Computed values

Al in Fm-3m, jump of one solute Cr atom into a neighboring Al vacancy, 2.83 Å jump with fractional vector 0, 0.5, 0.5 | r2SCAN + a wind-force scattering model (remark: this method missed its lab check; the functionals differ widely) | electron-wind coefficient K = Z*_wind ρ for current along the jump (negative for a push along the electron flow) -302 μΩ-cm
substitutional Hf on one Al site 4.0 Å below the Al-terminated Al3Ti(110) surface | RPBE on rescaled rev-vdW-DF2 geometries (remark: the same calculation in rev-vdW-DF2 missed its lab check on pure metals) | E_sub (Hf replacing Al, solid Hf and Al as references) 0.50 eV